First-principles data

Task: estimate the BLYP result for hexagonal Mg3La3RuPd2 (space group P-62m).
Answer: density of states within about 0.2 eV of the Fermi level 0.708 states/eV per atom

Task: estimate the LDA result for tetragonal CeNi2P2 (space group I4/mmm) (remark: doubtful: the average over energy may be far from the value at the Fermi level itself, and can even change the other way).
Answer: density of states within about 0.2 eV of the Fermi level 1.213 states/eV per atom

Task: estimate the OFR2 result for tetragonal MgY2Ni4Sn3 (space group P-4m2).
Answer: density of states within about 0.2 eV of the Fermi level 0.677 states/eV per atom

Q: What does r2SCAN give for Ta2WCo5 (space group Pmmm) (at 8 GPa)?
A: The density of states within about 0.2 eV of the Fermi level is 0.827 states/eV per atom.

Task: estimate the r2SCAN result for cubic VMo3 (space group Fm-3m) (at 7.5 GPa).
Answer: density of states within about 0.2 eV of the Fermi level 0.501 states/eV per atom and mean Fermi velocity 6.866 10⁵ m/s

Q: What does BLYP give for Cs2RuCl2Br4 (space group I4/mmm)?
A: The density of states within about 0.2 eV of the Fermi level is 0.736 states/eV per atom, the spin polarisation near the Fermi level is -99.97 % and the largest spin moment on one atom is 1.357 μB.

Q: What does r2SCAN+rVV10 give for monoclinic CaTaO2 (space group C2/m)?
A: The density of states within about 0.2 eV of the Fermi level is 0.234 states/eV per atom and the mean Fermi velocity is 6.691 10⁵ m/s.

Q: What does r2SCAN+rVV10 give for anti-rutile Ti2N?
A: The density of states within about 0.2 eV of the Fermi level is 0.454 states/eV per atom.

Task: estimate the WC result for orthorhombic LuGeSi (space group Cmcm).
Answer: density of states within about 0.2 eV of the Fermi level 0.359 states/eV per atom

Task: estimate the LDA result for tetragonal Zr4Mo3 (space group I4/mmm).
Answer: density of states within about 0.2 eV of the Fermi level 1.371 states/eV per atom

Q: What does PBEsol give for rhombohedral InAl4NSb4 (space group R3m)?
A: The density of states within about 0.2 eV of the Fermi level is 0.147 states/eV per atom.

Task: estimate the r2SCAN result for orthorhombic TiAl2 (space group Cmmm).
Answer: density of states within about 0.2 eV of the Fermi level 0.399 states/eV per atom

Task: estimate the AM05 result for orthorhombic Ni5ZnAl2 (space group Cmmm).
Answer: density of states within about 0.2 eV of the Fermi level 0.303 states/eV per atom

Task: estimate the PBEsol result for FeSi-type ZrSb.
Answer: density of states within about 0.2 eV of the Fermi level 0.414 states/eV per atom, shear modulus (Hill average) 66.61 GPa, Young's modulus (Hill average) 167.7 GPa, elastic constant C11 231.8 GPa, elastic constant C12 57.79 GPa and elastic constant C44 55.66 GPa

Q: What does r2SCAN give for body-centered cubic Ag?
A: The density of states within about 0.2 eV of the Fermi level is 0.273 states/eV per atom, the mean Fermi velocity is 14.35 10⁵ m/s, the elastic constant C11 is 93.69 GPa, the elastic constant C12 is 102.7 GPa and the elastic constant C44 is 55.36 GPa.

Q: What does WC give for orthorhombic Mo3Pt4Co (space group Cmm2)?
A: The density of states within about 0.2 eV of the Fermi level is 0.894 states/eV per atom.